Computed values

| Crystal | Space group | Case | Theory | Surface energy [J/m²] |
|---|---|---|---|---|
| cerium hafnium oxide CeHf3O8 | P-1 | (010)-oriented surface, outermost layer O, subsurface O and O | r²SCAN | 1.27 |
| barium tin phosphide Ba3SnP3 | P21/c | (001)-oriented surface, outermost layer Ba, subsurface Ba and Sn | r2SCAN+rVV10 | 0.70 |
| cadmium beryllium telluride Cd4BeTe5 | I-4 | (210)-oriented surface, outermost layer Te, subsurface Cd4BeTe3 | r2SCAN+rVV10 | 0.40 |
| Sr-Mg-Pd compound SrMg2Pd | Cmcm | (100)-oriented surface, outermost layer SrMg2Pd, subsurface SrMg2Pd | r²SCAN | 0.80 |
| ordered Hf0.8Ti0.2N(310) slab | I4/m | outermost layer Hf4TiN5, subsurface Hf4TiN5 | r²SCAN | 1.62 |
| Ba-Ag compound Ba3Ag | Cmcm | (021)-oriented surface, outermost layer Ba, subsurface Ag | r²SCAN | 0.35 |
| C26H20N4O18Tb2(1-10) slab | P-1 | outermost layer H (out of C2H2O), subsurface H, O (out of CO), H (out of CH), H (out of HO), O (out of HO), C (out of CH), C (out of CO), O, C2HO (out of C2H2O) and C | r2SCAN+rVV10 | 0.27 |
| LaZnSbO | P4/nmm | (101) surface, ending in La over ZnO | r²SCAN | 0.68 |